Simulation summary

C3 Nb1 V1 W1 in Imm2, orthorhombic / HSE06 (remark: doubtful: it includes the strain energy of another functional's geometry) / enthalpy of formation -0.31 eV/atom
Ag1 Ca1 O4 Sb1 in I4̄, tetragonal / r2SCAN / enthalpy of formation -1.56 eV/atom
ordered MgP₀.₅Sb₁.₅ in Cmc2₁, orthorhombic / PBEsol / enthalpy of formation 0.02 eV/atom
Ag1 Ba1 Sn1 in P6̄m2, hexagonal / HSE06 / enthalpy of formation -0.53 eV/atom
Ge4 Hf1 Ni2 Ti1 in P4mm, tetragonal / HSE06 / enthalpy of formation -0.49 eV/atom
Ge1 O4 Ti1 in Cmmm, orthorhombic / PBEsol / enthalpy of formation -2.45 eV/atom
SnSi3 in Pmn21 / vdW-DF3-opt2 / enthalpy of formation 0.12 eV/atom
Hg3ZnS4 in R3m / SevenNet-0 (machine-learned potential) / enthalpy of formation -0.27 eV/atom
TiIrCuAl6 in P4mm / MS-PBEl / enthalpy of formation -0.24 eV/atom
B5 Ga2 N6 P1 in R3m, rhombohedral / MS-B86bl / enthalpy of formation -0.36 eV/atom
Cd2NF in I41/amd / MS0 / enthalpy of formation -0.44 eV/atom
CaMg5N2Bi2 in I4/mmm / PBEsol / enthalpy of formation -0.68 eV/atom
Al3 As4 B2 N1 in R3m, rhombohedral / PBEsol / enthalpy of formation -0.16 eV/atom
Bi2 Ge1 S5 Sn1 in R3m, rhombohedral / vdW-DF3-opt1 / enthalpy of formation -0.44 eV/atom
TaRh3 in P63/mmc / PBEsol / enthalpy of formation -0.60 eV/atom
Ba2Cu2HfSeS4 in C2/m / r2SCAN / enthalpy of formation -1.64 eV/atom